Computed values

PET-OMAD-S (machine-learned potential) gives La2Ni2O7 [Fd-3m] (remark: without LO-TO splitting) a top optical phonon of 507 cm⁻¹.